Simulation summary

| compound | space group | case | functional | result |
|---|---|---|---|---|
| PbTi2O5 | Pmmn, #59 | - | r2SCAN | energy above the convex hull 39 meV per atom; cohesive energy of the solid 6.10 eV per atom; crystallographic density Dx 5.78 g/cm^3; ΔHf (incl. SOC) -2.760 eV per atom |
| ZrO2 | Pca2_1, #29 | conduction-band electrons | HSE06 + SOC | Seebeck coefficient S at room temperature and doping concentration 1e+18 cm⁻³ -736 uV/K; Seebeck coefficient S at room temperature and doping concentration 1e+19 cm⁻³ -538 uV/K; Seebeck coefficient S at room temperature and doping concentration 1e+20 cm⁻³ -342 uV/K; Seebeck coefficient S at room temperature and doping concentration 1e+21 cm⁻³ -159 uV/K |